Computed values

According to ωB97X-D3(BJ), gaseous TiMeF3⁻ (doublet, anion of: trifluoro(methyl)titanium) has a largest F–Ti–F bond angle of 126 °.